We ran GGA-PBEsol on the W₃VN₄ (100) surface (Imm2) (film thickness 4.2 Å) and found that its average DOS within approximately ±0.2 eV of the Fermi level is 0.591 states/eV per atom.